- orthorhombic MnFeGe (Pmmn), under 8 GPa pressure: PBEsol+DMFT largest lasting moment of a d shell in the paramagnet 2.758 μB, largest instantaneous moment of a d shell 3.113 μB
- tetragonal CoPtCu3Al3 (P4mm), cell parameters taken from CoPtNi3Al3: PBEsol+DMFT largest lasting moment of a d shell in the paramagnet 0.259 μB, largest instantaneous moment of a d shell 1.306 μB, mass enhancement of the quasiparticles 1.318
- Y2Mo2C3 (C2/m): PBEsol+DMFT largest lasting moment of a d shell in the paramagnet 0.071 μB, largest instantaneous moment of a d shell 1.731 μB, mass enhancement of the quasiparticles 1.052
- cubic TiMnPtTl (F-43m): PBEsol+DMFT largest lasting moment of a d shell in the paramagnet 3.403 μB, largest instantaneous moment of a d shell 3.554 μB
- tetragonal KNi2S2 (I4/mmm): PBEsol+DMFT largest lasting moment of a d shell in the paramagnet 0.266 μB, largest instantaneous moment of a d shell 1.070 μB, mass enhancement of the quasiparticles 1.676
- trigonal Ta2VWN4 (P3m1), -3.6% biaxial strain in (0001), no Poisson relaxation: PBEsol+DMFT largest lasting moment of a d shell in the paramagnet 0.014 μB, largest instantaneous moment of a d shell 1.670 μB, mass enhancement of the quasiparticles 1.043
- tetragonal Sc2CrPd9 (P4/mmm): PBEsol+DMFT largest lasting moment of a d shell in the paramagnet 4.139 μB, largest instantaneous moment of a d shell 4.258 μB
- monoclinic Ti2Nb6C4AsP3 (Cm): PBEsol+DMFT largest lasting moment of a d shell in the paramagnet 0.076 μB, largest instantaneous moment of a d shell 1.689 μB, mass enhancement of the quasiparticles 1.076
- FeAu (Pm-3m): PBEsol+DMFT (remark: not the ground state) largest lasting moment of a d shell in the paramagnet 2.771 μB, largest instantaneous moment of a d shell 2.879 μB
- monoclinic NiIr2Se4 (C2/m), -0.8% axial strain in the [001] direction: PBEsol+DMFT largest lasting moment of a d shell in the paramagnet 0.450 μB, largest instantaneous moment of a d shell 1.046 μB, mass enhancement of the quasiparticles 1.668
- hexagonal Ti2AlN (P63/mmc): PBEsol+DMFT largest lasting moment of a d shell in the paramagnet 0.087 μB, largest instantaneous moment of a d shell 1.553 μB, mass enhancement of the quasiparticles 1.165
- trigonal WV2S4Se2 (P3m1): PBEsol+DMFT largest lasting moment of a d shell in the paramagnet 0.514 μB, largest instantaneous moment of a d shell 1.819 μB, mass enhancement of the quasiparticles 1.487
- cubic RhSn2 (Fm-3m): PBEsol+DMFT largest lasting moment of a d shell in the paramagnet 0.014 μB, largest instantaneous moment of a d shell 1.108 μB, mass enhancement of the quasiparticles 1.029
- tetragonal HfNbO4 (P-421m): PBEsol+DMFT largest lasting moment of a d shell in the paramagnet 0.678 μB, largest instantaneous moment of a d shell 1.488 μB, mass enhancement of the quasiparticles 1.948
- triclinic FeVP2O8F2 (P-1): PBEsol+DMFT largest lasting moment of a d shell in the paramagnet 4.690 μB, largest instantaneous moment of a d shell 4.719 μB
- triclinic CuClI (P-1), +1.5% axial strain along [100] at fixed cross-section: PBEsol+DMFT largest lasting moment of a d shell in the paramagnet 0.014 μB, largest instantaneous moment of a d shell 0.302 μB, mass enhancement of the quasiparticles 1.004
- monoclinic Ti2Si2O7 (C2/m), +1.5% axial strain in the [010] direction: PBEsol+DMFT largest lasting moment of a d shell in the paramagnet 0.961 μB, largest instantaneous moment of a d shell 1.304 μB
- monoclinic Ni10HgAu (C2/m): PBEsol+DMFT largest lasting moment of a d shell in the paramagnet 0.331 μB, largest instantaneous moment of a d shell 1.026 μB, mass enhancement of the quasiparticles 2.365
- orthorhombic Ti2CrCN2 (Fmm2), under 12 GPa pressure: PBEsol+DMFT largest lasting moment of a d shell in the paramagnet 2.205 μB, largest instantaneous moment of a d shell 2.664 μB
- trigonal NbPtS3Se (P3m1): PBEsol+DMFT largest lasting moment of a d shell in the paramagnet 0.212 μB, largest instantaneous moment of a d shell 1.696 μB, mass enhancement of the quasiparticles 1.143
- orthorhombic PtCo3Pd (Imm2): PBEsol+DMFT largest lasting moment of a d shell in the paramagnet 1.410 μB, largest instantaneous moment of a d shell 1.822 μB, mass enhancement of the quasiparticles 3.381
- Ti3N (P6322): PBEsol+DMFT largest lasting moment of a d shell in the paramagnet 0.096 μB, largest instantaneous moment of a d shell 1.597 μB, mass enhancement of the quasiparticles 1.222
- Zr6MnSn2 (P-62m), at 4 GPa: PBEsol+DMFT largest lasting moment of a d shell in the paramagnet 0.381 μB, largest instantaneous moment of a d shell 2.019 μB, mass enhancement of the quasiparticles 1.080
- orthorhombic BaCu3O4 (Cmmm), -0.75% axial strain in the [100] direction: PBEsol+DMFT largest lasting moment of a d shell in the paramagnet 0.444 μB, largest instantaneous moment of a d shell 0.905 μB, mass enhancement of the quasiparticles 3.007